Calculated properties

crystal	symmetry	case	theory	CBM depth below vacuum [eV]
MnZnMgF6(10-11) slab	P-31c, trigonal	terminated by F over F, Mn and Zn, from the bulk band edges	r²SCAN+U	2.73
Y2GeO5	C2/c	(001) surface, ending in Y over O, from the bulk band edges	r2SCAN	1.28
AlBiF6(11-20) slab	R-3, rhombohedral	terminated by F over 2 F, from the bulk band edges	r2SCAN	3.00
Zr7Ba2O16(0001) slab	R-3, rhombohedral	terminated by 3 O over 3 Zr, from the bulk band edges	r2SCAN	2.37
MoCr2Sr3O9(10-11) slab	P-3m1, trigonal	terminated by CrO2 over SrO and MoO2, from the bulk band edges	HSE06	3.21
In2BaAs2(10-1) slab	P2/m, monoclinic	terminated by In over In and In, from the bulk band edges	r²SCAN+rVV10	3.96
K3AuO	Pm-3m	(100) surface, ending in KAu over K2O, from the bulk band edges	r²SCAN+rVV10	2.23
Cu2BeSnSe4	I-4	(102) surface, ending in Se over Cu2BeSnSe, from the bulk band edges	r2SCAN	4.97
Sr6CaSn(BO3)6	R-3	(31-42) surface, ending in Sr (out of Sr3B3O5) over O, half a plane of O, half a plane of O, Sr2B3O5 (out of Sr3B3O5) and O, from the bulk band edges	HSE06	0.58
Ba4Si2Te5Se3(100) slab	P1, triclinic	terminated by Te (out of TeSe) over Ba2SiTe2, from the bulk band edges	r²SCAN+rVV10	3.73
Sr6ScGaB6O18(31-42) slab	R-3, rhombohedral	terminated by SrO (out of Sr2B3O4) over a half layer of O, a half layer of O, SrB3O3 (out of Sr2B3O4) and SrO, from the bulk band edges	r2SCAN	0.57
La2Cu2O5	Pbam	(110) surface, ending in half a plane of O over La, from the bulk band edges	r2SCAN	3.05